Computed values

Crystal, Space group, Case, Functional, Superconducting critical temperature Tc with 0.05 added electrons per atom in r2SCAN [K], r2SCAN superconducting transition temperature from anisotropic theory with 0.05 added electrons per atom [K], r2SCAN λep at 0.05 e⁻/atom doping, "ω_log (r2SCAN, electron doping of 0.05 e/atom) [meV]"
monoclinic Si₂Te₃, No. 5, "carriers: electrons, per-atom: 0.05", r2SCAN meta-GGA, 1.6, 1.5, 0.56, 8.5